DFT results

At the r²SCAN level, Ca6YS8 [Fm-3m] shows a first-neighbor distance r(Y–S) of 2.73 Å and a first-neighbor distance r(Ca–S) of 2.84 Å.
At the r²SCAN level, orthorhombic SrB2S4 [Cccm, #66] shows a shear modulus of 28.8 GPa, an elastic modulus (E) of 72.1 GPa, a Poisson's ratio ν of 0.25, a calculated density of 2.87 g/cm³, a K of 46.0 GPa and a universal anisotropy of 1.0.
At the r²SCAN level, monoclinic CaCuP2O7 [P2_1/c, #14] shows a mean Bader charge on calcium atoms of 1.70 e, a mean Bader charge on copper atoms of 1.29 e, a mean Bader charge on phosphorus atoms of 3.88 e and a mean Bader charge on oxygen atoms of -1.53 e.
At the r2SCAN+rVV10 level, monoclinic EuYbI4 [P2/m, #10] shows an effective mass of electrons of 0.62 mₑ.
According to r²SCAN, tetragonal ThNi2B2C [I4/mmm, #139] has an avg. Bader vol. (Th) of 18.8 Å3, an avg. Bader vol. (Ni) of 11.8 Å3, an avg. Bader vol. (B) of 6.7 Å3 and an avg. Bader vol. (C) of 12.9 Å3.
According to r²SCAN, tetragonal CaMgSi2P4 [I-4, #82] has a computed Eg of 1.64 eV.
According to r2SCAN+rVV10, orthorhombic RbK2RhCl6 [Pmmn, #59] has a magnitude of CQ(K) of 1.61 MHz, a position of the highest-frequency peak in the potassium NQR spectrum of 0.874 MHz, an electric field gradient Vzz at Rh of 0.49 ×10²¹ V/m² and an EFG asymmetry parameter η at the Rh site of 0.64.
According to r2SCAN+U, monoclinic NaCrP2O7 [P2_1/c, #14] has a Cr 3d electron count per atom (filled states) of 4.0, a centroid of the occupied Cr 3d PDOS (E_VBM = 0) of -2.18 eV, a P 3p electron count per atom (filled states) of 1.1, a centroid of the occupied P 3p PDOS (E_VBM = 0) of -5.96 eV, an O 2p electron count per atom (filled states) of 5.0 and a centroid of the occupied O 2p PDOS (E_VBM = 0) of -3.63 eV.
According to r²SCAN, tetragonal In8Sn [I4/mmm, #139] has a 11 component of the elastic stiffness tensor in Voigt notation of 72.3 GPa, a 12 component of the elastic stiffness tensor in Voigt notation of 25.1 GPa, a 13 component of the elastic stiffness tensor in Voigt notation of 35.1 GPa, a 33 component of the elastic stiffness tensor in Voigt notation of 52.6 GPa, a 44 component of the elastic stiffness tensor in Voigt notation of 1.2 GPa and a 66 component of the elastic stiffness tensor in Voigt notation of 6.7 GPa.
According to r2SCAN+rVV10, C3H9Cl2N5 [P-1] has an effective mass of electrons at an angle of 4° to the crystallographic a axis of 1.2 mₑ, a me* (8° from [01−1]) of 6.6 mₑ and a me* (23° from [011]) of 12 mₑ.
According to HSE, SrRuPF [P4/nmm] has a computed Eg of 0.00 eV.
At the r2SCAN+rVV10 level, tetragonal KHgI [P4/nmm, #129] shows a volume of 37.3 Å³ per atom.
According to r2SCAN+rVV10, triclinic C28H32CdN2O4P2S4 [P-1, #2] has an electric field gradient Vzz at P of 4.61 ×10²¹ V/m² and an EFG asymmetry parameter η at the P site of 0.47.
According to r²SCAN, tetragonal Sr2Au7Ge [P-4m2, #115] has a real part of the relative permittivity at 633 nm of -9.1 and an imaginary part of the dielectric function at 633 nm of 13.
At the r²SCAN level, cubic Rb2AgGdF6 [Fm-3m, #225] shows a Gd magnetic moment of 6.82 Bohr magnetons.
According to r2SCAN+rVV10, orthorhombic C6H4CrErNO6 [P2_12_12_1, #19] has a 44 component of the elastic stiffness tensor in Voigt notation of 15.2 GPa, a 55 component of the elastic stiffness tensor in Voigt notation of 11.9 GPa and a 66 component of the elastic stiffness tensor in Voigt notation of 17.2 GPa.
According to r²SCAN, monoclinic Sr2PbZrO6 [P2_1/c, #14] has a volume of 14.3 Å³ per atom.
At the r2SCAN+rVV10 level, monoclinic Sr3IrSb3 [C2/m, #12] shows a computed band gap with SOC of 0.00 eV.
At the HSE level, orthorhombic Na2SrInF8 [Pmmm, #47] shows a computed band gap in one spin channel of 6.80 eV.
According to r²SCAN, orthorhombic ordered SrMg0.5Zn0.5Au [Ibam, #72] has an interband imaginary permittivity ε″ at 0.5 eV of 70, an interband imaginary permittivity ε″ at 0.75 eV of 24, an interband imaginary permittivity ε″ at 1 eV of 12, an interband imaginary permittivity ε″ at 1.25 eV of 14, an interband imaginary permittivity ε″ at 1.5 eV of 19 and an interband imaginary permittivity ε″ at 2 eV of 13.
At the r2SCAN+rVV10 level, orthorhombic SrTe3S6 [Cmc2_1, #36] shows a volume of 26.1 Å³ per atom.
At the r²SCAN level, orthorhombic TiCuZnIn [Pmmm, #47] shows a lightness (L*) of 70, a CIELAB a* of 6, a b* value of -3 and a C* value in CIELAB color space of 7.
According to r2SCAN+rVV10, orthorhombic BaLaAuTe2S [Cmcm, #63] has an effective mass of electrons along the crystallographic a axis of 0.33 mₑ, an electron effective mass along c of 0.67 mₑ and a conduction-band effective mass along b of 0.69 mₑ.
At the r²SCAN level, orthorhombic Ba3Pt4As4 [Immm, #71] shows a Ba 5p electron count per atom (filled states) of 6.0, an EF-referenced center of mass of the occupied Ba 5p partial DOS of -13.26 eV, a Pt 5d electron count per atom (filled states) of 9.1, an EF-referenced center of mass of the occupied Pt 5d partial DOS of -3.17 eV, an As 4s electron count per atom (filled states) of 1.8 and an EF-referenced center of mass of the occupied As 4s partial DOS of -11.09 eV.